Calculated properties

α-HfBaP<sub>2</sub>O<sub>8</sub>, +0.75% uniaxial strain along [001] / r2SCAN / atomic volume 15.0 A^3/atom
PtTa (Cmcm, no. 63), -3% biaxial strain in the (010) plane / EAM (force field) / atomic volume 16.6 A^3/atom
ZnRuZr<sub>2</sub> (P4/mmm, no. 123), on the lattice of Ti2RuZn / r²SCAN+rVV10 / density of electronic states g(E) within roughly 0.2 eV on either side of the Fermi level 0.371 states/eV per atom / average Fermi velocity 4.603 10⁵ m/s
Al<sub>4</sub>GaTi<sub>5</sub> (P4/mmm, no. 123) / LDA / density of electronic states g(E) within roughly 0.2 eV on either side of the Fermi level 0.828 states/eV per atom
Al<sub>3</sub>InSc<sub>2</sub>Sb<sub>6</sub> (Pm, no. 6) / PET-OMat-S (machine-learned potential) / G<sub>VRH</sub> 18.96 GPa / Hill-averaged Young's modulus 50.20 GPa / VRH Poisson's ratio 0.323 / longitudinal wave speed c<sub>L</sub> in a polycrystal 3.660 km s⁻¹ / S-wave velocity of the polycrystalline material 1.870 km s⁻¹ / elastic Debye temperature θ<sub>D</sub> 210.7 K
Li<sub>5</sub>H<sub>4</sub>F (C2/m, no. 12) / SevenNet-l3i5 (machine-learned potential) / lowest optical phonon frequency at Γ (imaginary shown as negative) 227.1 cm^-1
Ga<sub>5</sub>InP<sub>5</sub>Sb (P3m1, no. 156) / r²SCAN+SOC / atomic volume 22.5 A^3/atom
Zr<sub>2</sub>Se (P6<sub>3</sub>/mmc, no. 194) / HISS / calculated E<sub>gap</sub> 0.00 eV
Li<sub>2</sub>MgSiSSe<sub>3</sub> (Cm, no. 8) / LDA (remark: doubtful) / harmonic mean of the directional hole effective masses 1.013 m₀
trigonal CaYAg2Ge2 (P-3m1, no. 164) / r2SCAN / calculated E<sub>gap</sub> 0.00 eV
AlAg<sub>2</sub>Ba<sub>2</sub> (Immm, no. 71), on the lattice of Sr2Ag2Al / r2SCAN (remark: without LO-TO splitting) / maximum zone-center phonon frequency (no LO-TO splitting) 244 cm^-1
AlCuCOCl<sub>4</sub> (P-1, no. 2), -0.5% uniaxial strain along [100] / rVV10 (remark: without LO-TO splitting) / maximum zone-center phonon frequency (no LO-TO splitting) 2077 cm^-1
L12 Ni<sub>3</sub>Ge, -4.5% biaxial strain in the (111) plane / rVV10 / lowest optical phonon frequency at Γ (imaginary shown as negative) 142.3 cm^-1
LaHg3Si (Fmm2) / TM / atomic volume 23.0 A^3/atom
Ba<sub>4</sub>SSe<sub>3</sub> (Cmmm, no. 65), +2.4% biaxial strain in the (100) plane / B1WC / calculated E<sub>gap</sub> 2.89 eV
Al<sub>3</sub>BP<sub>4</sub> (P-4m2, no. 115) / PBEsol (remark: without LO-TO splitting) / maximum zone-center phonon frequency (no LO-TO splitting) 627 cm^-1